Sc3Be8P8 [C2/m] by r²SCAN → magnetic moment 0.00 μB per atom
CaIn2O4 [Fd-3m] by HSE06 → magnetic moment 0.00 μB per atom